Task: estimate the r2SCAN result for the magnesium copper tin antimonide Mg2Cu2SnSb (P-4m2) (1:1 superlattice).
Answer: density 5.881 g/cm³, mean distance to the nearest neighbour 2.672 Å, lattice constant a 4.348 Å, lattice constant c 6.217 Å, mean distance from Sn to its 4 nearest neighbours 2.671 Å and mean distance from Sb to its 4 nearest neighbours 2.673 Å

Task: estimate the PBEsol result for ordered NiCuAl0.5In0.5 (P3m1) (2:2 superlattice).
Answer: density 7.971 g/cm³, mean distance to the nearest neighbour 2.493 Å, lattice constant a 2.778 Å, lattice constant c 24.07 Å, mean distance from Al to its 12 nearest neighbours 2.643 Å and mean distance from In to its 12 nearest neighbours 2.748 Å

Q: What does PBEsol give for the Mg-Li-Au compound Mg2LiAu (R-3m) (4:4 superlattice)?
A: The density is 5.822 g/cm³, the mean distance to the nearest neighbour is 2.783 Å, the lattice constant a is 4.649 Å, the lattice constant c is 46.18 Å, the mean distance from Li to its 8 nearest neighbours is 2.893 Å and the mean distance from Au to its 8 nearest neighbours is 2.831 Å.

Q: What does PBEsol give for MnNi6Co (Amm2)?
A: The density is 9.111 g/cm³, the mean distance to the nearest neighbour is 2.436 Å, the lattice constant a is 3.483 Å, the lattice constant b is 6.990 Å, the lattice constant c is 6.978 Å and the mean distance from Ni to its 8 nearest neighbours is 2.457 Å.

Q: What does PBEsol give for the Co-Pt-Ni compound CoPt2Ni (Pmmm)?
A: The density is 16.38 g/cm³, the mean distance to the nearest neighbour is 2.613 Å, the lattice constant a is 2.666 Å, the lattice constant b is 3.620 Å, the lattice constant c is 5.336 Å and the mean distance from Co to its 12 nearest neighbours is 2.631 Å.

Q: What does PBEsol give for the vanadium tantalum oxide VTaO4 (I-4m2)?
A: The density is 6.783 g/cm³, the mean distance to the nearest neighbour is 1.975 Å, the lattice constant a is 3.872 Å, the lattice constant c is 9.661 Å and the mean distance from Ta to its 6 nearest neighbours is 1.978 Å.

Q: What does PBE give for Li2SrTaNbO7 (I4mm) (1 + 1 superlattice)?
A: The density is 5.561 g/cm³, the mean distance to the nearest neighbour is 2.044 Å, the lattice constant a is 3.978 Å, the lattice constant c is 18.39 Å, the mean distance from Ta to its 6 nearest neighbours is 1.997 Å and the mean distance from Nb to its 6 nearest neighbours is 2.000 Å.

Q: What does PBE give for the hafnium tantalum niobium carbide HfTaNb2C4 (P-6m2) (2:2 superlattice)?
A: The density is 9.070 g/cm³, the mean distance to the nearest neighbour is 2.161 Å, the lattice constant a is 3.743 Å, the lattice constant c is 17.90 Å, the mean distance from Ta to its 5 nearest neighbours is 2.180 Å and the mean distance from Hf to its 5 nearest neighbours is 2.204 Å.